Calculated properties

We ran r²SCAN on CoAl (Pm3̄m, No. 221) (stretched along [100], otherwise unconstrained) and found that its elastic modulus E in the small-strain limit is 281 GPa.
We ran r²SCAN on TaAl3 (I4/mmm) (D022 structure, in tension along [101], other stresses relaxed) and found that its elastic modulus E in the small-strain limit is 278 GPa.
We ran r²SCAN on AlSb (F4̄3m, No. 216) (stretched along [111], otherwise unconstrained) and found that its elastic modulus E in the small-strain limit is 100 GPa.
We ran r²SCAN on Os (P6₃/mmc, No. 194) (stretched along [101̄0], otherwise unconstrained) and found that its elastic modulus E in the small-strain limit is 686 GPa.
We ran GGA-PBEsol on CoFe (Pm3̄m, No. 221) (stretched along [100], otherwise unconstrained) and found that its elastic modulus E in the small-strain limit is 159 GPa.
We ran r²SCAN on HfB2 (P6/mmm) (AlB2-type structure, in tension along [10-10], other stresses relaxed) and found that its elastic modulus E in the small-strain limit is 586 GPa.
We ran r²SCAN on MoSi₂ (P6₂22, No. 180) (C40 phase, under uniaxial tensile stress along [0001]) (remark: treated as a metal, though r2SCAN gives it a small gap) and found that its elastic modulus E in the small-strain limit is 384 GPa.
We ran r²SCAN on SiC (F4̄3m, No. 216) ([100] compression with full transverse and shear relaxation) and found that its elastic modulus E in the small-strain limit is 350 GPa.